Simulation summary

Q: What does r2SCAN+U give for cubic SrMn7O12?
A: The shear modulus of elasticity is 83 GPa and the elastic modulus (E) is 219 GPa.

Q: What does r2SCAN+U give for monoclinic InVF4 (indium vanadium fluoride) (C2/c)?
A: The shear modulus of elasticity is 22 GPa and the elastic modulus (E) is 55 GPa.

Q: What does r2SCAN meta-GGA give for tetragonal Ba3Sc2S6 (barium scandium sulfide) (I4/mmm)?
A: The shear modulus of elasticity is 25 GPa and the elastic modulus (E) is 65 GPa.

Q: What does r2SCAN meta-GGA give for monoclinic Hf8C3N4 (C2/m)?
A: The shear modulus of elasticity is 174 GPa and the elastic modulus (E) is 422 GPa.